[r²SCAN] RhAl (No. 221), vanadium impurity atoms dissolved, element-rich limits at μi = μi(pure element) or where a vacancy formation energy reaches zero, other compounds neglected (remark: this method missed its lab check; this route is in doubt): activation energy for Rh-vacancy-mediated diffusion at equilibrium under Rh-rich conditions, referenced to the most stable site = 7.40 eV, equilibrium activation energy for diffusion by the Rh vacancy mechanism, relative to its most stable site (Al-rich limit) = 3.55 eV